[PBEsol+DMFT] Cr3Pt2Au3 (Cmmm) (remark: not the ground state): highest long-lived on-site d-electron moment in the paramagnetic (PM) phase = 4.320 Bohr magnetons, largest equal-time local magnetic moment of any d shell = 4.408 Bohr magnetons
[PBEsol] trigonal Ta7NbN4 (P3m1, No. 156), neutral vacant Ta site (Va_Ta) (site 2 of 7), cell size N_atoms = 48: mean density of states in a window of roughly ±0.4 eV centred on E_F = 0.411 states/eV per atom
[v2-sregTM] CuSiAsS (R3m), (11-20) surface, 9.4 Å film: ionization potential = 5.20 eV
[r²SCAN+D3(BJ)-ATM] V2CdBr6 (C2/m), sheet, 1 layer (remark: not the ground state): cleavage energy = 0.17 J/m²
[r2SCAN] Ta2NbW3C6 (Cm): mean density of states in a window of roughly ±0.4 eV centred on E_F = 0.497 states/eV per atom
[HSE06] tetragonal SnGe9Si2 (P-4m2, No. 115), In replacing Sn (In_Sn), 1 of 4 replaced (remark: doubtful: it includes the strain energy of another functional's geometry): substitution energy E_sub = 0.32 eV
[PET-MAD-S 1.6 (machine-learned potential)] cubic Hg3ZnS4 (P-43m, No. 215), neutral Zn self-interstitial (Zn_i), 32-atom host supercell, chemical potentials taken from the elemental phases: formation energy = 0.72 eV
[PBEsol] Y2Rh2Au (P4/mbm): atomic volume = 19.5 A^3/atom
[r2SCAN] Ni6ZnSn (P-6m2), neutral Zn-on-Ni antisite (site 2 of 2), 24-atom cell, from the pure elements: formation energy = -0.18 eV
[BLYP] Ga3AlPAs3 (Pmm2), neutral P-on-Al antisite, 32-atom cell, from the pure elements (remark: doubtful: it includes the strain energy of another functional's geometry): formation energy = 3.36 eV
[PBEsol] (010) orthorhombic La2RhSn4 surface (Amm2, No. 38), 4.6-Å-thick slab: mean density of states in a window of roughly ±0.2 eV centred on E_F = 0.621 states/eV per atom
[HSE06] MnV2WO8 (Cmmm): calculated VBM–CBM gap = 0.00 eV
[r2SCAN] LiSrBi (P4/nmm) (remark: doubtful): electron effective mass = 0.20 m_e
[PBEsol] langasite-type Sr3Fe3Si2SbO14, Mn replacing Fe (Mn_Fe), 1 of 6 replaced (remark: not the ground state): net spin magnetization integrated over the cell = 27 Bohr magnetons, largest single-site spin moment (m_max) = 3.696 Bohr magnetons
[rev-vdW-DF2] triclinic Hf2Zr2S5Te3 (P1, No. 1), neutral antisite Te on the S sublattice (Te_S) (site 4 of 5), 24-atom host supercell, chemical potentials taken from the elemental phases: formation energy = 1.55 eV
[PBEsol] SrPt4Ga2 (P42/mnm), (001) surface, 6.0 Å film: calculated VBM–CBM gap = 0.00 eV
[rVV10] rhombohedral magnesium telluride (R-3m, No. 166), neutral F interstitial (F_i), cell size N_atoms = 28 (remark: doubtful: the moment doesn't fit the electron count, so bands are partly filled on this k-mesh): net spin magnetization integrated over the cell = 0.740 Bohr magnetons, largest single-site spin moment (m_max) = 0.062 Bohr magnetons
[PBEsol] Ni2CuSb, (110)-cut slab, around 10 angstroms thick, outermost copper swapped out for zinc: mean density of states in a window of roughly ±0.2 eV centred on E_F = 0.582 states/eV per atom
[r²SCAN+D3(BJ)] monoclinic In4S3Se2Te (Cm, No. 8), As replacing Se (As_Se) (site 1 of 2), 1 of 6 replaced: mean density of states in a window of roughly ±0.4 eV centred on E_F = 0.256 states/eV per atom
[r2SCAN] triclinic Y2C3N6 (P-1, No. 2): calculated largest E_g near the Fermi energy = 2.789 eV, calculated electronic gap between occupied and empty levels = 2.789 eV
[HSE06] (100) tetragonal Cs2RhF4Cl2 surface (I4/mmm, No. 139), 13.8-Å-thick slab: mean nearest-neighbor separation = 2.306 Å, geometric slab thickness excluding atomic radii = 13.06 Å, shortest nearest-neighbor distance = 1.886 Å
[HSE06] L12 TiPt3, W replacing Ti (W_Ti), 1 of 8 replaced: substitution energy E_sub = 3.99 eV
[PBEsol+DMFT] (10-10) hexagonal MnSn surface (P6/mmm, No. 191), 12.3-Å-thick slab: calculated VBM–CBM gap = 0.00 eV
[HSE06] Ru2IrNiAl4 (Pmm2): mean density of states in a window of roughly ±0.4 eV centred on E_F = 0.158 states/eV per atom
[PBEsol] orthorhombic Pu2Pt (Pnma, No. 62): unit-cell edge length a = 7.296 Å, unit-cell parameter b = 4.111 Å, cell length c = 9.225 Å, crystallographic density D_x = 16.40 g/cm3, mean nearest-neighbor separation = 2.903 Å, shortest nearest-neighbor distance = 2.891 Å
[PBEsol] orthorhombic Fe4CoNi3Pt4 (Imm2, No. 44): mean density of states in a window of roughly ±0.4 eV centred on E_F = 0.776 states/eV per atom, spin polarization around the Fermi energy = -55.19 %, largest single-site spin moment (m_max) = 2.927 Bohr magnetons, energy relative to the composition-weighted average of FeCoPt and FeNiPt in their P63/mmc forms = -1.971 meV per atom
[PBEsol] ScSbO4 (P21/c): atomic volume = 11.9 A^3/atom
[r2SCAN] monoclinic La2Ag3Cu2 (C2/m, No. 12), In replacing Ag (In_Ag) (11-fold site), 1 of 12 replaced: mean density of states in a window of roughly ±0.4 eV centred on E_F = 0.576 states/eV per atom
[N12-SX] InAlTe3 (Cc): calculated VBM–CBM gap = 1.62 eV
[HSE06] RhPt5 (P4/mmm), (110) surface, 7.8 Å film (remark: doubtful): mean density of states in a window of roughly ±0.2 eV centred on E_F = 1.085 states/eV per atom
[PBEsol] ScZnCrO4 (Imma), neutral Zn-on-Sc antisite, 28-atom cell (remark: doubtful): net spin magnetization integrated over the cell = 0.000 Bohr magnetons, largest single-site spin moment (m_max) = 2.231 Bohr magnetons
[rev-vdW-DF2] orthorhombic Mo2Se3Te (Imm2, No. 44): enthalpy of formation = -0.56 eV/atom